1. P4mm PbZr<sub>0.5</sub>Ti<sub>0.5</sub>O<sub>3</sub>(001) ferroelectric capacitor with LaO-terminated LaNiO<sub>3</sub>(001) top and bottom electrodes in short circuit, 17 cation planes thick, ending in (Zr,Ti)O2, ordered alloy, cubic perovskite LaNiO3 strained to fit the film, abrupt single-domain model, at the interface that the polarization points away from: r2SCAN+rVV10 (remark: not checked against measurements; the electrode is strained by up to 5.1%) areal number density of film Zr to electrode O contacts 3.1 per nm², min. contact length (film Zr to electrode O) 2.12 angstrom, mean separation of film Zr and electrode O atoms in contact across the interface 2.12 angstrom, areal number density of film Ti to electrode O contacts 3.1 per nm², min. contact length (film Ti to electrode O) 2.13 angstrom, mean separation of film Ti and electrode O atoms in contact across the interface 2.13 angstrom